DFT results

N12 gives Ta6WMo intermetallic in I4/mmm, tetragonal a density of states within about 0.4 eV of the Fermi level of 1.103 states/eV per atom. r²SCAN predicts that Ga4In4SeSTe6 in Pm, monoclinic has a density of states within about 0.4 eV of the Fermi level of 0.372 states/eV per atom. HSE gives a neutral Ge vacancy (site 4 of 6) in Sn3Ge7Si2 in C2 (36-atom cell) a density of states within about 0.4 eV of the Fermi level of 0.134 states/eV per atom. GGA-PBEsol predicts that F substituting for O (2-fold site) in palladium mercury rhodium oxide (PdHgRh2O6) in Cmmm, orthorhombic (site fraction 1/18) has a density of states within about 0.4 eV of the Fermi level of 0.586 states/eV per atom. rVV10 gives a neutral Cu interstitial in Hf2Se3Te in Cm (36-atom cell) a density of states within about 0.4 eV of the Fermi level of 0.248 states/eV per atom. r²SCAN gives niobium selenide (Nb2Se) in C2/m, monoclinic a density of states within about 0.4 eV of the Fermi level of 0.565 states/eV per atom. r²SCAN predicts that a neutral Al-on-Ti antisite defect in TiRuNiAl intermetallic in F-43m, cubic (32 atoms/cell) has a density of states within about 0.4 eV of the Fermi level of 0.614 states/eV per atom. LDA predicts that Sb substituting for As in yttrium palladium arsenide (YPdAs) in P4/nmm, tetragonal (site fraction 1/8) has a density of states within about 0.4 eV of the Fermi level of 0.174 states/eV per atom. optB88-vdW predicts that HfTaB4 in P6/mmm (remark: doubtful) has a density of states within about 0.4 eV of the Fermi level of 0.240 states/eV per atom. r²SCAN predicts that a neutral Ru vacancy in Zr2RuPd intermetallic in P4/mmm, tetragonal (32 atoms/cell) has a density of states within about 0.4 eV of the Fermi level of 0.816 states/eV per atom. vdW-DF2 predicts that Y6PtIn2 in P-62m has a density of states within about 0.4 eV of the Fermi level of 1.418 states/eV per atom. GGA-PBEsol predicts that Cd substituting for W in WAl12 in Im-3 (1 in 4) (remark: doubtful) has a density of states within about 0.4 eV of the Fermi level of 0.300 states/eV per atom. WC gives MgPdGa intermetallic in P-62m, hexagonal a density of states within about 0.4 eV of the Fermi level of 0.369 states/eV per atom. r2SCAN+rVV10 predicts that PdIn intermetallic in Pm-3m, cubic has a density of states within about 0.4 eV of the Fermi level of 0.316 states/eV per atom. r2SCAN+SOC predicts that Ir8Mg5CdSi2 in Amm2 has a density of states within about 0.4 eV of the Fermi level of 0.399 states/eV per atom. LDA gives a neutral Sc vacancy in ScTaCr4 in F-43m (24-atom cell) a density of states within about 0.4 eV of the Fermi level of 1.022 states/eV per atom. r²SCAN gives neutral interstitial C in HfTaPd6 intermetallic in P63/mmc, hexagonal (32 atoms/cell) a density of states within about 0.4 eV of the Fermi level of 0.329 states/eV per atom. HSE predicts that tantalum zinc carbide (Ta3ZnC2) in P63/mmc, hexagonal has a density of states within about 0.4 eV of the Fermi level of 0.301 states/eV per atom. HISS gives Pb substituting for Al (site 4 of 4) in ScHf2Al9 intermetallic in P4/mmm, tetragonal (site fraction 1/36) a density of states within about 0.4 eV of the Fermi level of 0.320 states/eV per atom. mTASK predicts that ZrRh3Zn2 intermetallic in P-3m1, trigonal has a density of states within about 0.4 eV of the Fermi level of 0.320 states/eV per atom. r2SCAN+D3(BJ) predicts that a neutral S-on-Pt antisite defect in vanadium platinum sulfide (VPtS4) in C2/m, monoclinic (36 atoms/cell) has a density of states within about 0.4 eV of the Fermi level of 0.262 states/eV per atom, a spin polarisation near the Fermi level of 57.94 %, a net spin moment of the cell of 6.053 μB and a largest spin moment on one atom of 1.298 μB. SCAN+rVV10 predicts that Hf substituting for Sc in ScCuIn intermetallic in P63/mmc, hexagonal (site fraction 1/12) has a density of states within about 0.4 eV of the Fermi level of 0.613 states/eV per atom. GGA-PBEsol gives a neutral Ga vacancy in YPt9Ga2 in P4/mmm (24-atom cell) a density of states within about 0.4 eV of the Fermi level of 0.686 states/eV per atom. r2SCAN+D3(BJ)-ATM gives a neutral Al vacancy in copper aluminum phosphide (Cu5AlP) in P4/mmm, tetragonal (28 atoms/cell) a density of states within about 0.4 eV of the Fermi level of 0.301 states/eV per atom. optB88-vdW predicts that a neutral Sc-on-Y antisite defect in yttrium scandium selenide (YScSe2) in P-3m1, trigonal (36 atoms/cell) has a density of states within about 0.4 eV of the Fermi level of 0.679 states/eV per atom. r²SCAN gives a neutral Pt vacancy in CmPt2 in Fd-3m, cubic (24 atoms/cell) a density of states within about 0.4 eV of the Fermi level of 0.509 states/eV per atom, a spin polarisation near the Fermi level of 6.33 %, a net spin moment of the cell of 56.62 μB and a largest spin moment on one atom of 6.607 μB. r²SCAN predicts that a neutral Pd self-interstitial in PdAu2Sn2 intermetallic in C2/c, monoclinic (30 atoms/cell) has a density of states within about 0.4 eV of the Fermi level of 0.340 states/eV per atom. HSE gives YFe4Sn6 intermetallic in I-42m, tetragonal a density of states within about 0.4 eV of the Fermi level of 0.341 states/eV per atom, a spin polarisation near the Fermi level of 10.07 % and a largest spin moment on one atom of 2.797 μB. GGA-PBEsol gives a neutral Nb-on-Ru antisite defect (site 1 of 2) in Nb5Ru3 intermetallic in P4/mmm, tetragonal (32 atoms/cell) a density of states within about 0.4 eV of the Fermi level of 0.956 states/eV per atom. GGA-PBEsol gives strontium silver rhodium fluoride (SrAg2RhF8) in P2/m, monoclinic a density of states within about 0.4 eV of the Fermi level of 0.561 states/eV per atom, a spin polarisation near the Fermi level of -18.71 % and a largest spin moment on one atom of 0.263 μB. N12 gives a neutral Hf vacancy in hafnium niobium aluminum carbide (HfNb2AlC2) in P63/mmc, hexagonal (48 atoms/cell) a density of states within about 0.4 eV of the Fermi level of 0.317 states/eV per atom. r²SCAN predicts that Sb substituting for As (5-fold site) in ZrHfGe2As2 in P4mm, tetragonal (site fraction 1/8) has a density of states within about 0.4 eV of the Fermi level of 0.318 states/eV per atom.